Ti₃VC₂Si₂ (space group No. 156) was studied in DFT-r2SCAN, where its density of electronic states g(E) within roughly 0.2 eV on either side of the Fermi level equals 0.536 states/eV per atom.
CuPb₂As₃ (space group No. 9) was studied in PET-MAD-S 1.6 (machine-learned potential), where its mean atomic volume equals 27.5 Å3/atom.
Zr₃C₂ (space group No. 164) was studied in r²SCAN+SOC, where its heat of formation equals -0.90 eV per atom.
Within PET-MAD-S 1.6 (machine-learned potential), MgCdS2 (space group P1) is found to have a mean atomic volume of 23.4 Å3/atom.
Within MACE-MPA-0 (machine-learned potential), SrPtO₃ (space group No. 74) (+2% biaxial strain in the (100) plane) is found to have a lowest optical-branch frequency at the BZ center (negative for an imaginary mode) of 74.85 cm⁻¹.
Rb2NaAgTiSe4 (space group C222) (at 2 GPa) was studied in rMS-RPBEl, where its calculated Eg equals 1.64 eV.
magnesium metastannate (space group No. 155) was studied in DFT-PBEsol, where its bulk elastic modulus equals 159 GPa.
Within DFT-HSE06, RbKAgRhH₆ (space group No. 156) is found to have a calculated Eg of 3.29 eV.
Within SevenNet-l3i5 (machine-learned potential), CdMn₂NAs (space group No. 63) (remark: doubtful: it relaxed to a cell whose proportions differ from the given one's by over 8%) is found to have a G_VRH of 15.73 GPa, an E_Hill of 43.24 GPa, a Voigt-Reuss-Hill Poisson ratio ν_VRH of 0.374, a longitudinal wave speed cL in a polycrystal of 3.360 km/s, a transverse wave speed cT in a polycrystalline solid of 1.506 km/s and a ΘD (elastic) of 205.5 K.
NbMo3Se2Te6 (space group P3m1) was studied in BEEF-vdW, where its mean atomic volume equals 26.0 Å3/atom.
NaAgHgGeSSe₃ (space group No. 1) (-2% biaxial strain in the (010) plane) was studied in DFT-HSE06, where its calculated smallest direct gap equals 1.294 eV, its strain energy Es equals 2.605 meV per atom and its mean in-plane stress (negative in compression) equals -0.758 GPa.
Within DFT-HSE06, BaZn2SiSn (space group I4mm) (on the lattice of BaZn2AlSn) is found to have a density of electronic states g(E) within roughly 0.2 eV on either side of the Fermi level of 0.143 states/eV per atom.